Compound	Space group	System	Functional	Remark	Adsorption energy per O atom (against ½ O2, negative if bound, without zero-point energy) [eV]
TiN	Fm-3m	free-standing 1.06 nm thick (100) film, 5 atomic layers, with 5.6 O atoms/nm² adsorbed in an ordered layer on the top face	PBEsol on rescaled r²SCAN geometries	not checked against measurements; partly reconstructed from the ideal cut	-2.32
TaAs	I4₁md	self-supporting film (orientation (001), thickness 0.59 nm), 4 atomic layers thick, inequivalent surfaces, Ta-terminated top covered by an ordered oxygen overlayer at 8.4 atoms nm⁻²	r2SCAN	not checked against measurements; for the clean film: magnetic here, unlike the bulk, perhaps spuriously	-4.94